Computed values

melt-quenched amorphous InGaZnO₄ (quench rate 270 K/ps), Ga atom (bonded to 4 O at 1.81 to 1.86 Å), quenched, defect-free, sample ID 6; r2SCAN with semicore states (remark: such values missed their lab check; a learned potential made the glass); gallium-71 quadrupolar coupling C_Q 16.6 MHz